DFT results

crystal  symmetry  case  theory  remark  substitution energy [eV]
Sr2SnO4  P42/ncm, no. 138  S_O (site 2 of 3), 1 of 16 replaced  SevenNet-l3i5 (machine-learned potential)  -  3.4
Sr2AuZn3  Fmmm, no. 69  Ga_Zn (site 2 of 2), 1 of 18 replaced  PBEsol  -  -0.4
CrRh3  Pm-3m, no. 221  Ga_Rh, 1 of 24 replaced  r2SCAN  doubtful: a reported test of magnetic order or of stability may not show what is said of it  -0.9
ZrNiSi  P4/nmm, no. 129  Cu_Ni, 1 of 8 replaced  PBEsol  -  0.6